Simulation summary

We ran HSE on the complex formed by boron at the gallium position and a native nitrogen interstitial (B_Ga–Nᵢ) in wurtzite gallium mononitride (charge 0, spin 1/2, about Cs symmetry, nucleus: Ga with 4 N at 1.91 to 2.01 Å, 2.41 Å from the atom with the most spin, mean of 2 alike) and found that its e²qQ/h for ⁶⁹Ga is 34.5 MHz, its quadrupole asymmetry parameter is 0.34, its N↑ − N↓ in the atom's Voronoi cell is 0.017 electrons, its N_s↑ − N_s↓ in the atom's PAW sphere is 0.003 electrons, its site-projected net spin of p character (PAW sphere) is 0.005 electrons and its d-projected spin magnetization within the atom's PAW sphere is 0.009 electrons.